Calculated properties

We ran DFT (r2SCAN) on an O atom (bonded to 2 Ga and 2 Zn; 3.15 Å from the defect) at an O vacancy (charge 0; the missing O was bonded to 2 In, 1 Ga and 1 Zn; nearest metals Ga at 1.5 Å, Zn at 1.8 Å, In at 2.0 Å, In at 2.5 Å and Zn at 3.3 Å) in amorphous InGaZnO4 (cooled at 3 K/ps) (remark: such values missed their lab check; a learned potential made the glass) and found that its C_Q (e²qQ/h) of ¹⁷O is 3.08 MHz and its asymmetry parameter η of the electric field gradient tensor is 0.70.